Compound; Symmetry; Functional; Mean Bi–neighbor distance (4 nearest neighbors) [Å]
triclinic ordered ZnSnP₀.₅Sb₀.₅Bi; P1; DFT-PBEsol; 2.819